Calculated properties

PW6B95-D3(BJ)//ωB97X-D3(BJ) gives the gas-phase oxidative addition of HCl to Ru(PF3)4 to form RuHCl(PF3)4 (remark: the same calculation in ωB97M-V missed its lab check on transition metals' reaction enthalpies) a ΔrH(298 K) of -164.8 kJ/mol. ωB97M-V//ωB97X-D3(BJ) gives the gas-phase silylation Ni(CH2CHCH2)Cp + Si2Cl6 → Ni(SiCl3)Cp + SiCl3CH2CHCH2 (remark: not checked against measurements; a ground state's spin is unsure) a ΔrH(298 K) of 8.8 kJ/mol, a ΔG_rxn (100 °C, 1 bar) of -12.8 kJ/mol, a ΔG_rxn (200 °C, 1 bar) of -18.1 kJ/mol, a ΔG_rxn (300 °C, 1 bar) of -23.3 kJ/mol and a ΔG_rxn (400 °C, 1 bar) of -28.4 kJ/mol. r2SCAN predicts that interstitial B in ZnInGaO4 [R3m] (ordered model, charge +3) has a shortest B–In interatomic distance of 2.52 Å and a bond-stretching force constant k between B and its nearest In neighbor of 5.8 eV/Å². DD-PBE0 on HSE06 geometries predicts that the Si_B–V_B center in B1 N1 [F-43m, cubic] (charge -1, spin 1/2, about Cs symmetry, nucleus: N with 3 B at 1.52 Å, with the most spin) has a ¹⁴N isotropic hyperfine coupling constant of 54.0 MHz, a ¹⁴N anisotropic hyperfine constant b (A∥ = a + 2b) of 37.5 MHz, a ¹⁴N quadrupole coupling constant e²qQ/h of 2.84 MHz and a net spin within the atom's Voronoi cell of 0.703 electrons. r2SCAN predicts that MgZnO2 (Pmc21) with Ga on 3.12% of the Zn sites (6.6×10²⁰ cm⁻³) (ordered alloy, periodic array of neutral dopants, at the undoped r2SCAN lattice) (remark: not checked against measurements) has an average linear lattice strain if the cell were allowed to relax of 0.083 %, an εa, dopant-induced strain along a with the cell relaxed of 0.075 %, a relative change in the b lattice constant if the cell were allowed to relax of 0.060 %, a relative change in lattice parameter c on relaxing the cell of 0.114 %, a Δa/a per unit doping concentration of 1.26 Å³ and a calculated strain-induced band-gap shift (dopant lattice strain only) of -0.008 eV. r2SCAN predicts that Al1 Co1 [Pm-3m, cubic] (in shear on (112) along [-1-11], other stresses relaxed) has an energy increase ΔE relative to the unsheared crystal at 21% shear strain of 122.7 meV atom⁻¹, an energy increase ΔE relative to the unsheared crystal at 24.5% shear strain of 155.8 meV atom⁻¹, an energy increase ΔE relative to the unsheared crystal at 28% shear strain of 189.2 meV atom⁻¹, an energy increase ΔE relative to the unsheared crystal at 31.5% shear strain of 222.9 meV atom⁻¹ and an energy increase ΔE relative to the unsheared crystal at 35% shear strain of 256.4 meV atom⁻¹. rev-vdW-DF2 predicts that CH3OH adsorbed on Rh(111) with an O precoverage of 11.9 nm⁻² (1.01 nm² cell) has a Bader charge on the adsorbate (net) of 0.15 e, a ΔWF on adsorption of -0.97 eV and a harmonic ν_max of the adsorbate of 3459 cm⁻¹. HSE06 on r²SCAN geometries predicts that an O atom (bonded to 2 In and 1 Ga; 2.95 Å from the defect) at an O vacancy (charge 0; the missing O was bonded to 2 In and 2 Ga; nearest metals In at 1.7 Å, Ga at 1.7 Å, In at 2.1 Å, Ga at 2.9 Å and Ga at 3.6 Å) in amorphous In-Ga-O with In:Ga = 2:1 (remark: such values missed their lab check; a learned potential made the glass; includes a lasting rearrangement of the glass) has a ¹⁷O quadrupole coupling C_Q (eQV_zz/h) of 5.39 MHz. HSE06 predicts that Ga_P in 3C-GaP (in its lowest form at each charge) (remark: not checked against measurements) has a relaxation volume for q = -1, EF at the VBM of 8.5 Å³, a charge-state -1 relaxation volume, Fermi level pinned to the conduction band edge of 11.8 Å³, a slope of defect formation energy vs. (001) biaxial tensile strain, charge state -1, Fermi level at VBM of -53 meV/%, a strain sensitivity of the defect formation energy under [110] uniaxial tensile stress, signed minimum over orientations (q = -1, Fermi level at VBM) of -48 meV/% and a strain coefficient of the formation energy (tension positive) for uniaxial loading along [110] with free lateral relaxation, most positive over orientations, charge -1, Fermi level at EV of -5 meV/%. ωB97M-V/SMD//B3LYP-D4 predicts that the aqueous cleavage of the Al-O bond of [Al(OH)3-OSi(OH)3]⁻ (a cluster model of a silicate of Al) by water (3 further explicit waters, in pure water, hydrolysis) (remark: this method missed its lab check; the change with temperature is unreliable; the metal has fewer neighbors than in many solids, so may react far more easily than its film; the metal may hold too few waters; ωB97M-V's barriers on metals are below measured ones; forms with a further bridge, which can be much lower, were left out) has a Δ‡G at 80 °C (greatest increase from the reactants or any preceding local minimum) of 65.4 kJ/mol, a log10(k_Eyring/s⁻¹) per bond at 80 °C in pure water of 3.2, a Δ‡G at 160 °C (greatest increase from the reactants or any preceding local minimum) of 80.7 kJ/mol and a log10(k_Eyring/s⁻¹) per bond at 160 °C in pure water of 3.2. ωB97M-V with measured sublimation enthalpies gives the reaction WOCl4(g) + 3/2 chd(g) → W(s) + 4/3 C6H6(g) + CO(g) + 4 HCl(g) (chd: 1,3-cyclohexadiene) (remark: this method missed its lab check) a ΔH(298 K) of reaction of 1.00 eV. r²SCAN on HSE06 geometries predicts that N on O's site next to Si on Zr's site in monoclinic ZrO2 [P21/c] (charge +2, spin 1/2, on the O site with 3 Zr at a mean 2.09 Å, about C1 symmetry, nucleus: N with 1 O at 1.36 Å, 1 Si at 1.84 Å and 1 Zr at 2.24 Å, part of the defect and with the most spin) (remark: the sign means little, as η is near 1) has a ¹⁴N quadrupole coupling constant e²qQ/h of -5.11 MHz. RPBE on rescaled r²SCAN geometries predicts that Ar bound to the O vacancy in Ir1 O2 [P42/mnm, tetragonal] (Ar next to 3 Ir and 6 O, including the vacancy's formation, Ar taken from Ar gas, removed O referred to the pure element) (remark: not checked against measurements) has a dissolution energy neglecting zero-point vibrations of 8.40 eV and a dissolution energy with r2SCAN zero-point correction of 8.46 eV. a mean-field microkinetic model on rev-vdW-DF2 (worse than guessing on published processes) predicts that thermal ALD of RuAl on Al-terminated RuAl(100) from Ru(tmm)(CO)3, then Al(C2H5)3 (doses: 10 Pa for 2 s then 100 Pa for 10 s, with 5 s purges, tmm: trimethylenemethane) (remark: this model missed its lab check; growth from the precursor alone may be false; the model has no sink for the precursor's carbon, so any that stays limits growth; the cycles deposit an excess of the co-reactant's metal, with solid Al2O3 favoured; the co-reactant alone keeps depositing its own metal) has a net Al loading per cycle at T = 300 °C of 56 atoms/nm² and a net Ru loading per cycle at T = 300 °C of 0.016 atoms/nm². r2SCAN gives the Hf_Si–Si_N center in beta-Si3N4 (in its lowest form at each charge) (remark: the pair may not be bound; not checked against measurements) a relaxation volume for q = -1, EF at the VBM of 14.5 Å³, a charge-state -1 relaxation volume, Fermi level pinned to the conduction band edge of 12.2 Å³, a slope of defect formation energy vs. (001) biaxial tensile strain, charge state -1, Fermi level at VBM of -361 meV/%, a strain sensitivity of the defect formation energy under [100] uniaxial tensile stress, signed minimum over orientations (q = -1, Fermi level at VBM) of -190 meV/% and a strain coefficient of the formation energy (tension positive) for uniaxial loading along [100] with free lateral relaxation, most positive over orientations, charge -1, Fermi level at EV of 27 meV/%. HSE06 on r²SCAN geometries gives an O atom (bonded to 2 In and 1 Ga; 3.67 Å from the defect) at an O vacancy (charge +2; the missing O was bonded to 1 In and 2 Ga; nearest metals In at 2.3 Å, Ga at 2.3 Å, Ga at 2.4 Å, In at 2.9 Å and In at 3.4 Å) in amorphous In-Ga-Zn oxide (In:Ga:Zn = 3:2:1) (remark: such values missed their lab check; a learned potential made the glass; includes a lasting rearrangement of the glass; the sign means little, as η is near 1) a ¹⁷O quadrupole coupling C_Q (eQV_zz/h) of 2.98 MHz. r²SCAN on HSE06 geometries gives the B_Ga–Ga_i center in hexagonal GaN (charge 0, spin 1/2, about Cs symmetry, nucleus: N with 4 Ga at 1.91 to 1.98 Å, 2.66 Å from the atom with the most spin, mean of 2 alike) (remark: in a test radical the isotropic part was over 25% off the all-electron value) a ¹⁴N isotropic hyperfine coupling constant of 3.90 MHz and a ¹⁴N anisotropic hyperfine constant b (A∥ = a + 2b) of 0.61 MHz. r²SCAN on HSE06 geometries predicts that Ga on Si's site next to Mg on Si's site in 4H-SiC [P63mc] (4H polytype, charge 0, spin 3/2, on the hexagonal site of Si and the quasi-cubic site of Si, about Cs symmetry, nucleus: Mg with 4 C at 2.08 to 2.17 Å, part of the defect, 2.08 Å from the atom with the most spin) (remark: the isotropic part lacks core polarization) has a ²⁵Mg isotropic hyperfine coupling constant of 4.71 MHz and an axial component b of the ²⁵Mg hyperfine tensor (A∥ = A_iso + 2b) of 0.50 MHz. B2GP-PLYP-D3(BJ)//ωB97X-D3(BJ) gives gaseous Fe(CO)3(thf) (name: tricarbonyl(tetrahydrofuran)iron) (remark: not checked against measurements; spin-contaminated) a first vertical ionization energy of 6.61 eV, an E(neutral) − E(anion) with both at the neutral equilibrium geometry of -0.16 eV, an adiabatic electron affinity Eea of 0.43 eV and a vertical electron detachment energy of the anion of 0.87 eV. rev-vdW-DF2 on r²SCAN+rVV10 geometries gives the reaction Si-O + HF → Si-F + H-O of one molecule with one Si-O bond in amorphous Na2Si2O5 (at one 1.58 Å bond picked for a low product, with the attacked Si bonded to 4 O, and the leaving O to 1 Si and 3 Na at angles of 98°, 104° and 114° to the bond) (remark: the same calculation in r2SCAN+rVV10 missed its lab check on reaction energies; a learned potential made the glass; other bonds change too; the search is unsure in glasses with a metal; the molecule splits at another bond first; the attacked bond doesn't fully break) a reaction energy relative to the gas-phase molecule and the pristine glass (negative = exothermic) of -1.30 eV. r²SCAN+rVV10 predicts that a 2-atom Re cluster on bare MgO(100) (lowest flat-lying form) has a closest Re···Re contact within the cluster of 2.14 Å, a distance to the nearest surface O atom of 2.12 Å, a total Bader charge of the cluster of -0.29 e, a net Hirshfeld spin moment of the cluster of 0.0 Bohr magnetons and a cluster–substrate binding energy excluding the relaxation of the detached cluster (positive = bound) of 2.62 eV. r²SCAN+rVV10 predicts that a bilayer of SnSSe (Se-Sn-S from the bottom) on GaSe sliding from AbbA BaC to AbbA CbA stacking (sites lettered from the bottom, anions in capitals, strained to a common lattice) (remark: not checked against measurements; the shear stress is rough) has a peak interlayer shear stress (out of AbbA BaC stacking) of 286 MPa. ωB97X-D3(BJ) predicts that the gas-phase oxidative addition IrCp(CO) + HBr → IrHCpBr(CO) has a r(Br···H) in the product (cleaved bond) of 2.76 Å, a product Mayer bond order for the broken bromine–hydrogen bond of 0.02, a length of the new iridium–bromine bond in the reaction product of 2.47 Å, a MBO(Ir–Br) for the new bond in the product of 0.77, a length of the new iridium–hydrogen bond in the reaction product of 1.57 Å and a MBO(Ir–H) for the new bond in the product of 0.86. binary-encounter-Bethe (BEB) theory on Hartree-Fock orbitals with an ωB97M-V threshold gives gaseous Fe(CO)3(NCMe) (name: (acetonitrile)tricarbonyliron) (remark: not checked against measurements) an electron-impact ionisation rate coefficient for Maxwellian electrons at kT = 2 eV of 7.3e-16 m³/s, an electron-impact ionisation rate coefficient for Maxwellian electrons at kT = 3 eV of 3.7e-15 m³/s and an electron-impact ionisation rate coefficient for Maxwellian electrons at kT = 5 eV of 1.9e-14 m³/s. harmonic transition-state theory on RPBE//rev-vdW-DF2 gives Mo(C6H6)2* → Mo(C6H6)* + C6H6* on Mo(110) precovered with 11.4 O atoms/nm² (1.75 nm² cell) (remark: the layer has a lower arrangement that the search missed; the path may rise further; only an estimate, as no saddle converged) a log10 of the reactive uptake coefficient at 300 °C, excluding site blocking by the layer of -8.0. RPBE gives Nb at the coincidence-lattice interface between Cu(111) and Si-terminated 3C-SiC(111) (one solute atom per 0.72 nm², matched at 13:9 surface cells, rotated by 13.9°, SiC strained by -1.4% and -1.4%) (remark: not checked against measurements; an idealized interface, with no sites tried inside the SiC) an E_seg at the most favorable segregation site, relative to a substitutional site in bulk Cu (negative if bound) of -1.14 eV. HSE06-D3(BJ)//r²SCAN+rVV10 predicts that the reaction O-H* + Si2Cl6 → O-Si(SiCl3)Cl2* + HCl (first ligand exchange; SiCl3 = trichlorosilyl) on dried amorphous SiO2, with strained, exposed Si and 1.4 free OH per nm² (1.45 nm² cell) (remark: r2SCAN+rVV10 missed its lab check on barriers; one patch of a glass that a learned potential made) has a ΔETS (vs. separated reactants) of 0.02 eV and a reverse activation barrier Ea,r with respect to the adsorbed products of 0.66 eV. r²SCAN+rVV10 gives complex of F_S and an adjacent in-plane V_S in a free-standing 2H-phase WS2 monolayer a favored charge state with the Fermi energy at the gap centre of 0.00 e. rev-vdW-DF2 gives the band of the Ga-O stretch of O bonded to Ga and Mo (one mode per cell) at the reacting site after the step MoO2Cl2 → MoO2Cl* + Cl* on clean β-Ga2O3(010) surface (1.4 nm² cell) (remark: such values missed their lab check in r2SCAN+rVV10; other bonds also changed, which the equation doesn't show; the product may have lower forms) an ω_harm of 472 cm⁻¹. PBEsol ΔSCF on r²SCAN geometries predicts that a Hf atom (bonded to 6 O at 2.05 to 2.42 Å and 1 N at 2.10 Å; bonded to the added N; 3.0 Å into the amorphous HfO2 from the electrode's outer plane) at N on O's site (1.3 Å outside the electrode's outer plane) in a stack of amorphous HfO2 sandwiched between W(110) electrodes with 6.2 additional O atoms/nm² (remark: atoms' shifts narrowly missed their lab check; one small model of the interface; the stack has a lower, rebuilt form; without the defect, a final state screened by an electron from the metal, up to 1 eV under the poorly screened one; a final state screened by an electron from the metal, up to 1 eV under the poorly screened one; the frozen core made Hf's shifts 21% too large in test molecules) has a Hf 4f CLS vs. the same atom with the defect absent of -0.29 eV, an initial-state contribution to the Hf 4f core-level shift relative to the same atom without the defect of -0.13 eV and a core-hole screening contribution to the Hf 4f shift with respect to the same atom in the absence of the defect of -0.16 eV. r2SCAN predicts that an O atom (bonded to 2 In and 2 Zn; 3.24 Å from the defect) at interstitial H (charge -1; as H on metal; nearest metals Zn at 1.6 Å, In at 2.0 Å, Zn at 2.4 Å, Zn at 2.6 Å and Zn at 3.2 Å) in a-InGaZnO (In:Ga:Zn = 5:1:6) (remark: such values missed their lab check; a learned potential made the glass; usually not the lowest form at this charge; includes a lasting rearrangement of the glass) has a ¹⁷O quadrupole coupling C_Q (eQV_zz/h) of -2.08 MHz and an asymmetry parameter η of the electric field gradient tensor of 0.24. ωB97M-V/SMD//B3LYP-D4 predicts that the breaking of the Si-O bond in a cluster model of SiO2, Si(OSiH3)F2-OSiH3, on reaction with H3PO4 in the aqueous phase (4 further explicit waters, etchant at 1 mol/L, associative path) (remark: this method missed its lab check) has an electronic part (gas phase) of the Gibbs activation barrier at 25 °C of -44.2 kJ/mol, a continuum solvation term of the activation Gibbs energy ΔG‡ at 25 °C of 30.8 kJ/mol, a zero-point vibrational energy (ZPVE) contribution to the Gibbs energy of activation at 25 °C of 6.7 kJ/mol, a thermal contribution to the activation enthalpy (excluding zero-point energy) at 25 °C of -2.2 kJ/mol and an activation entropy term −TΔS‡ at 25 °C of 64.4 kJ/mol.